{"compound": "FeCrLaP2", "space_group": "I-4m2", "system": "point defect Cu_Fe, 1 in 5", "method": "PBEsol+DMFT", "highest long-lived on-site d-electron moment in the paramagnetic (PM) phase [Bohr magnetons]": 1.598, "largest instantaneous d-shell magnetic moment [Bohr magnetons]": 2.497}
{"compound": "W5Ti2C3N4", "space_group": "P3m1", "method": "PBEsol+DMFT", "highest long-lived on-site d-electron moment in the paramagnetic (PM) phase [Bohr magnetons]": 0.186, "largest instantaneous d-shell magnetic moment [Bohr magnetons]": 1.532}